CsCaH₂F in P4/mmm by DD-PBE0 => calculated minimum direct band gap 5.644 eV
SrAgP in P6₃/mmc by optB88-vdW => calculated minimum direct band gap 0.239 eV
Fr₂AsCl₅ in I4mm, (001) plane strained biaxially by +0.75% by LDA+SOC => calculated minimum direct band gap 3.291 eV
ordered Sc₀.₇₅In₀.₂₅N in Cmmm, (001) plane strained biaxially by +4.5% by DSH => calculated minimum direct band gap 1.774 eV
In₂O₃ in C2/m by HSE06 => calculated minimum direct band gap 2.594 eV [measured: In2O3 (Ia-3): band gap 2.61 eV]
GaVO₄ in Fd3̄m by GW (G0W0@r2SCAN) => calculated minimum direct band gap 5.288 eV
Na₂TlPS₄ in I4̄2m by DD-r2SCANH => calculated minimum direct band gap 4.580 eV
ordered Cd₀.₅Zn₀.₅Te in Pmc2₁ by HSE06 => calculated minimum direct band gap 1.817 eV
CdV₂O₆ in C2/m, at the lattice parameters of ZnV₂O₆ by PBEsol+U+D3(BJ)-ATM => calculated minimum direct band gap 2.688 eV
ordered Mg₀.₂₅Cd₀.₇₅Se in P4̄3m, at the lattice parameters of MgCd₃S₄ by r2SCAN => calculated minimum direct band gap 1.951 eV
Rb2ScO6Cl in Fm-3m by r2SCAN => calculated minimum direct band gap 0.655 eV
Cs2TeO4 in I-42m by HSE12s => calculated minimum direct band gap 5.234 eV